DFT results

With r2SCAN+rVV10//rev-vdW-DF2, we obtain for RuO(CH2CHCHCH2) adsorbed on Ru(0001) (remark: the same calculation in rev-vdW-DF2 missed its lab check) an energy of formation from Ru(s), CH4(g), H2O(g) and H2(g) of 3.60 eV.

Calculations on Al(CH3)F_ads on rhodium (111) with r2SCAN+rVV10//rev-vdW-DF2 (remark: the same calculation in rev-vdW-DF2 missed its lab check; some starts fell apart, so it may be short-lived; the slab's lower magnetic state isn't used) yield an energy of formation from Al(s), CH4(g), HF(g) and H2(g) of -2.82 eV.

Calculations on low-density a-InGaZnO4 (5.24 g/cm³) with interstitial F (fluoride site at q = -1, F–In bond lengths 2.20, 2.30 and 2.60 Å, EF at the CBM, referenced to ½F2) with DD-PBE0 (remark: a learned potential made the glass; not checked against measurements; one site in one model) yield a formation energy in charge state -1 of -3.81 eV.

Calculations on CH2CHO_ads on molybdenum (110) with r2SCAN+rVV10//rev-vdW-DF2 (remark: the same calculation in rev-vdW-DF2 missed its lab check) yield a formation energy taking CH4(g), H2O(g) and H2(g) as reference states of 0.73 eV.